[TASK on r²SCAN geometries] SiGe (F-43m) with Mg on 1.56% of the Ge sites (3.7×10²⁰ cm⁻³), ordered alloy, periodic array of neutral dopants, at the undoped r2SCAN lattice, no spin-orbit coupling (remark: not checked against measurements; its carriers are neither clearly free nor bound): total magnetic moment per dopant = 1.41 Bohr magnetons, spin magnetic moment at the Mg site = 0.04 Bohr magnetons, local magnetic moment on the neighbors of Mg = 0.28 Bohr magnetons
[G0W0@ωB97X-D3(BJ)//ωB97X-D3(BJ)] gaseous V(NtBu)Br3, name: tribromo(tert-butylimido)vanadium (remark: not checked against measurements): IE of occupied level 1, numbered from the top with degenerate levels merged = 9.9 eV, IE of occupied level 2, numbered from the top with degenerate levels merged = 10.1 eV, IE of occupied level 3, numbered from the top with degenerate levels merged = 11.1 eV, IE of occupied level 4, numbered from the top with degenerate levels merged = 11.2 eV, IE of occupied level 5, numbered from the top with degenerate levels merged = 11.7 eV, IE of occupied level 6, numbered from the top with degenerate levels merged = 12.0 eV
[harmonic transition-state theory on optB88-vdW//rev-vdW-DF2] the reaction SiH2I2* → SiH2I* + I* on Si-terminated NbSi2(10-12) precovered with 16.3 F per nm², 1.53 nm² cell (remark: the same calculation in rev-vdW-DF2 missed its lab check on clean surfaces' barriers; the surface itself rearranges; the layer rearranges into a higher form than its reference, and a lower one may exist; an adsorbed state may be short-lived; the layer has a lower arrangement that the search missed; may include a further rebuilding of the surface; only an estimate, as no saddle converged): log10 of the reverse rate constant in s⁻¹ at 300 °C, per site at unit coverages = 0.3
[HISS] C_O near the a-HfO₂/a-InGa₃Zn₂O₈ interface, 1.9 Å deep in a-InGa₃Zn₂O₈, measured from interface 1 (remark: one site in one model; one charge is only metastable; includes a wider rearrangement of the stack; the same calculation in HSE06 missed its lab check): thermodynamic charge-state transition energy (+4/+3) measured from the valence band top of amorphous InGa₃Zn₂O₈ = 4.94 eV, thermodynamic charge-state transition energy (+2/+1) measured from the valence band top of amorphous InGa₃Zn₂O₈ = 6.24 eV, thermodynamic charge-state transition energy (0/-1) measured from the valence band top of amorphous InGa₃Zn₂O₈ = 4.91 eV
[harmonic transition-state theory on rev-vdW-DF2] elementary step CH₂CO(ads) → CH₂(ads) + CO(ads) on MnP-structured RhSi(011) (cell axes b < a < c) terminated by Si, at Si precoverage of 15.2 nm⁻², lateral cell area: 1.58 nm² (remark: this method missed its lab check on clean surfaces' barriers): log10 of the forward rate coefficient in s⁻¹ at 200 °C = -5.6, log10 of the forward rate coefficient in s⁻¹ at 300 °C = -2.3, log10 of the forward rate coefficient in s⁻¹ at 400 °C = 0.1, reactive sticking coefficient at 300 °C (log10) = -3.7
[DFT (PBEsol)] (Ca, Ti)-codoped w-AlN with Ca on 8.33% and Ti on 8.33% of cation sites, Al₄₀Ca₄Ti₄N₄₈ SQS (one configuration), (0001) film strained biaxially by +1%, homogeneous +P to -P or reverse switching through the layered hexagonal structure (remark: the same calculation in r2SCAN+rVV10 missed its lab check; real films switch at far lower fields): intrinsic switching field from the maximum slope of the energy path, forward = 24.8 MV/cm, intrinsic coercive field from the maximum slope of the switching path, backward = 23.5 MV/cm
[rev-vdW-DF2 on r²SCAN+rVV10 geometries] glassy GeSe₂, reaction Se-Se + CH3OH → Se-OCH3 + H-Se of one molecule with one Se-Se bond, site-averaged over 3 representative bonds (remark: the same calculation in r2SCAN+rVV10 missed its lab check on reaction energies; a learned potential made the glass; at some sites it includes a lasting rearrangement of the glass): product-state energy with the free molecule plus empty glass as the zero of energy (negative = more stable) = 1.01 eV
[r²SCAN ΔSCF] monoclinic ZrO₂, Al_{Zr}–Ge_{Zr} center, charge -1, atom: O with 1 Al at 1.92 Å and 2 Zr at 2.13 to 2.17 Å, 1.9 Å from the defect (remark: such values missed their lab check): O 1s BE shift referenced to the same crystallographic site in the pristine host = -0.72 eV, O 1s BE shift referenced to the mean over O sites in the pristine host = -0.50 eV, initial-state contribution to the O 1s core-level shift relative to the same site in the perfect crystal = -0.77 eV, final-state term of the O 1s CLS (referenced to the equivalent site in the defect-free bulk) = 0.05 eV
[r²SCAN ΔSCF on r²SCAN+rVV10 geometries] Al₂O₃ (amorphous, bare surface), S atom (in C2H5S; bonded to C, and to Al of the surface) of reacted EtSH (split into C2H5S (on Al) and H (on O)), adsorption density 0.90 nm⁻² (remark: not checked against measurements; one small patch, and a learned potential made the glass; other products may be lower): binding-energy shift ΔE_b of the S 2p3/2 photoelectron peak from that of S bound to H and C in gas-phase EtSH = -2.19 eV, initial-state part of the S 2p3/2 shift (relative to S bonded to H and C in gaseous EtSH) = -0.82 eV, final-state (screening) part of the S 2p3/2 shift (relative to S bonded to H and C in gaseous EtSH) = -1.37 eV
[optB88-vdW//rev-vdW-DF2] HI on Ru(0001) with 6.9 preadsorbed CH₃ per nm², lateral cell area: 1.02 nm² (remark: the same calculation in rev-vdW-DF2 missed its lab check on clean surfaces): adsorption energy ΔE_ads (exothermic negative) = -0.28 eV
[r²SCAN ΔSCF on HSE06 geometries] amorphous SiO2 on amorphous InGaZnO4, In atom (bonded to 5 O at 1.98 to 2.42 Å; 4.8 Å from the defect's centre; 0.6 Å into the amorphous SiO2 from the interface) at an O vacancy with added S (charge +6; 2.8 Å into the amorphous InGaZnO4 from the interface) in a stack (remark: atoms' shifts narrowly missed their lab check; one small model of the interface; includes a wider rearrangement of the stack; an unsure alignment; atoms move off their sites; the passivant doesn't stay bonded at the defect): defect-induced shift in the In 3d binding energy of the same atom = 1.23 eV
[r2SCAN meta-GGA] amorphous 4:1:1 indium-gallium-zinc oxide, In atom (bonded to 5 O; 3.29 Å from the defect) at interstitial H (charge +1; as a hydroxyl; nearest metals In at 2.5 Å, In at 2.6 Å, In at 2.6 Å, In at 2.7 Å and Ga at 2.8 Å) (remark: such values missed their lab check, which had only other elements; a learned potential made the glass): ¹¹⁵In NQCC (C_Q) = 185 MHz, electric-field-gradient (EFG) asymmetry η = 0.77
[HSE06 hybrid DFT] HfZrO₄ (No. 7), Ga_{Hf}–Ta_{Hf} center, polar orthorhombic phase, Hf and Zr in alternate (001) planes, charge -1, spin 1/2, about C1 symmetry, nucleus: Zr with 7 O at 2.08 to 2.29 Å, 3.39 Å from the atom with the most spin (remark: not checked against measurements): quadrupolar coupling constant of ⁹¹Zr = 28.2 MHz, EFG asymmetry (V_xx − V_yy)/V_zz = 0.48
[DD-RSH-CAM] ceria (CeO₂), Kᵢ defect (remark: r2SCAN misplaces the host's 4f levels; a lower state may be missing; this method missed its lab check): E(+1/0) - E_VBM = 3.36 eV, E_CBM - E(+1/0) = 1.78 eV
[TASK] S-decorated O vacancy near the interface of amorphous Al₂O₃ on amorphous InGaZn₄O₇, 0.2 Å deep in a-Al₂O₃, measured from interface 1 (remark: one site in one model; shallow levels aren't counted; the passivant doesn't stay bonded at the defect; includes a wider rearrangement of the stack; a more oxidized form may be more stable; a charge that is stable in HSE06 wasn't tried in r2SCAN): stable charge state at the a-InGaZn₄O₇ VBM = 6 e
[r²SCAN with half a core hole] low-density amorphous InGaZnO₄ (5.24 g/cm³), O atom (neighbours Ga at 1.84 Å (which has 4 O), Ga at 1.88 Å (3 O), In at 2.07 Å (5 O); 2.97 Å from the defect) at an O vacancy (charge 0; the missing O was bonded to 1 In, 1 Ga and 1 Zn; nearest metals Ga at 1.5 Å, Zn at 1.7 Å, In at 2.3 Å, Zn at 3.0 Å and Zn at 3.2 Å) (remark: such values missed their lab check; a learned potential made the glass; the structure isn't a minimum in HSE06): O K-edge absorption onset shift relative to the same atom without the defect = -0.59 eV, E_centroid(with defect) − E_centroid(without defect) for the same atom's O K-edge absorption = -0.13 eV